Calculated properties

r2SCAN+rVV10 gives ThCu2P2(0001) with an Y2SiO5(10-1) overlayer a work of separation (WoS) of 0.672 J/m2, a shortest interatomic distance across the interface of 2.04 angstrom and an interface dipole potential step ΔV of -0.0190 eV.